First-principles data

We ran RPBE on the (100) surface of tetragonal Ti₃HfN₄ in I4/mmm, tetragonal (slab: large) and found that its Ead of H using RPBE is -0.13 eV.
When the (001) surface of tetragonal AlPd₂Li₂ in I4/mmm, tetragonal is calculated with RPBE, the Ead of H using RPBE is -0.21 eV, the ΔE_CO* (RPBE) is -0.42 eV and the difference in adsorption energy (H minus CO) calculated with the RPBE functional is 0.21 eV.
When the (001) surface of Ir24Ge2O3 in P-1 (slab: large) is calculated with RPBE, the Ead of H using RPBE is -0.65 eV, the ΔE_OOH* (RPBE) is 4.19 eV and the difference in adsorption energy (H minus OOH) calculated with the RPBE functional is -4.84 eV.
When monoclinic Cu₁₁NiGe₄ in P2₁/m, monoclinic is calculated with RPBE, the Ead of H using RPBE is -0.18 eV.
We ran RPBE on the (010) surface of triclinic IrEr₆I₁₀ in P1̄, triclinic (remark: relaxed again to a b axis 7% longer than its try's) and found that its Ead of H using RPBE is -0.49 eV.
When the (11̄0) surface of monoclinic V₇Nb₃O₂₀ in Cm, monoclinic is calculated with RPBE, the Ead of H using RPBE is -0.17 eV.
When the (111) surface of Co10GeB3 in Fm-3m is calculated with RPBE, the Ead of H using RPBE is -0.41 eV, the Ead of S using RPBE is -1.63 eV and the ΔE_H* − ΔE_S* (RPBE) is 1.22 eV.
We ran RPBE on the (31̄2̄4) surface of rhombohedral PtLa₁₂Ca₂Te₁₃ in R3̄, rhombohedral and found that its Ead of H using RPBE is -0.45 eV.
We ran RPBE on the (110) surface of orthorhombic In₆IrCo in Cmmm, orthorhombic and found that its Ead of H using RPBE is -0.38 eV, its Ead of S using RPBE is -1.00 eV and its ΔE_H* − ΔE_S* (RPBE) is 0.62 eV.
We ran RPBE on the (0001) surface of rhombohedral Co₇Si₁₈ in R3̄m, rhombohedral (slab: large) and found that its Ead of H using RPBE is -0.67 eV, its Ead of S using RPBE is -0.99 eV and its ΔE_H* − ΔE_S* (RPBE) is 0.32 eV.
When orthorhombic AlZnCu₄ in Amm2, orthorhombic (slab: large) is calculated with RPBE, the Ead of H using RPBE is 0.03 eV.
When the (111) surface of cubic Zn₇Ru₈NiSb₈ in Fm3̄m, cubic is calculated with RPBE, the Ead of H using RPBE is -0.30 eV.
When the (0001) surface of Ni4Cu7Zn in P63 is calculated with RPBE, the Ead of H using RPBE is -0.13 eV.
We ran RPBE on orthorhombic YGe₃ in Cmcm, orthorhombic and found that its Ead of H using RPBE is -0.08 eV.
We ran RPBE on the (001) surface of tetragonal WTi₃Ge₄Sb₂Te₂ in P4mm, tetragonal (slab: large) and found that its Ead of H using RPBE is -0.13 eV, its ΔE_OH* (RPBE) is 0.40 eV and its difference in adsorption energy (H minus OH) calculated with the RPBE functional is -0.52 eV.
We ran RPBE on the (110) surface of MgNiCuSn in F-43m and found that its Ead of H using RPBE is -0.31 eV.
When the (001) surface of orthorhombic LaSrSiO₃N in Pnma, orthorhombic is calculated with RPBE, the Ead of H using RPBE is 0.78 eV, the ΔE_H₂O* (RPBE) is -0.52 eV and the difference in adsorption energy (H minus H₂O) calculated with the RPBE functional is 1.30 eV.
We ran RPBE on the (201) surface of orthorhombic MoTi₃C₄ in Cmmm, orthorhombic and found that its Ead of H using RPBE is 0.05 eV.
We ran RPBE on the (021) surface of HfNiH3 in Cmcm and found that its Ead of H using RPBE is -0.13 eV.
When the (100) surface of orthorhombic ZnNiLi₂Sb₂ in Pna2₁, orthorhombic is calculated with RPBE, the Ead of H using RPBE is -0.06 eV.
When the (001) surface of monoclinic Hf₃Si₃As₂Te in C2/m, monoclinic (slab: large) is calculated with RPBE, the Ead of H using RPBE is -0.13 eV, the ΔE_OH* (RPBE) is 0.40 eV and the difference in adsorption energy (H minus OH) calculated with the RPBE functional is -0.53 eV.
When the (110) surface of TiTaN2 in P4/mmm is calculated with RPBE, the Ead of H using RPBE is -0.41 eV, the ΔE_OH* (RPBE) is -1.30 eV and the difference in adsorption energy (H minus OH) calculated with the RPBE functional is 0.89 eV.
When the (0001) surface of Pd2Ta5Mo2N6 in R3m is calculated with RPBE, the Ead of H using RPBE is -0.19 eV, the ΔE_CO* (RPBE) is -0.97 eV and the difference in adsorption energy (H minus CO) calculated with the RPBE functional is 0.77 eV.
When the (101) surface of orthorhombic CuRuGe₂ in Pmn2₁, orthorhombic is calculated with RPBE, the Ead of H using RPBE is -0.06 eV.